Computed values

Crystal & Space group & Functional & K_0 [GPa] \\
\hline
OsBe2 & I4/mmm, no. 139 & r²SCAN & 203 \\